First-principles data

According to PBEsol ΔSCF on r²SCAN+rVV10 geometries, a surface Cu atom (bonded to 9 Cu, and to 2 C of the adsorbate; 0.1 Å above the adsorbate-free surface's top heavy atom; one of 2 alike) beside intact adsorbed 3-hexyne on pristine Cu(111) (surface coverage 0.67 nm⁻²) (remark: its lab check passed, but had no case like this) has a core-level Cu 2p3/2 binding energy (from the Fermi level, calibrated to one measured line) of 932.85 eV and a core-level Cu 2p3/2 binding-energy shift (relative to the substrate's own line) of 0.04 eV.